DFT results

Compound  Space group  Functional  Surface energy [J/m^2]
TiMn$_{2}$Si (0 0 1)  I4/mmm  r²SCAN  1.69